- C₄Ta₂TiV (Pmmm), (010) biaxial strain, ε = -0.8%: DFT (PBE) density of states within about 0.2 eV of the Fermi level 0.372 states/eV per atom
- wurtzite Si₀.₅Ge₀.₅ (P6₃mc), uniaxial strain ε = -2.25% along [1-100]: Tersoff (force field) volume 21.0 Å³/atom
- CuInS₄Zn₂ (I-42m), lattice parameters set to CuZn₂GaS₄ values: DFT (PBEsol) mean distance to the nearest neighbour 2.272 Å, mean distance from the In site to its 4 nearest neighbours 2.431 Å
- Co₃Fe₂Pt₃ (P4mm): LAK net moment 1.65 μB/atom
- ordered FePd₂Ge₀.₅Si₀.₅ (P4/mmm): DFT-LDA (remark: not the ground state) energy of formation -0.24 eV/atom
- wurtzite gallium arsenide (P6₃mc): r2SCAN+SOC computed smallest direct gap 0.748 eV; vs experiment: GaAs (F-43m): band gap = 1.5 eV (300 K)
- ordered PdGe₀.₂₅Si₀.₇₅ (Pm): PW91 energy of formation -0.46 eV/atom
- BiHgS₂ (P3m1): DFT (PBE) computed band gap 0.00 eV
- ordered Ge₁.₅Si₁.₅N₄ (C2), (001) biaxial strain, ε = +0.8%: SevenNet-0 (machine-learned potential) volume 10.7 Å³/atom
- Cu₂MgSe₂ (P-4m2): DFT (PBE) computed band gap 0.00 eV
- ordered CsTlBr₀.₅Cl₂.₅ (I4mm), uniaxial strain ∥ [100]: -3.6%, transverse dimensions constant: DFT (PBEsol) energy relative to the unstrained cell 4.631 meV/atom, uniaxial stress, positive in tension -1.161 GPa
- CSi₃ (P3m1): GFN1-xTB (tight binding) bulk modulus 116 GPa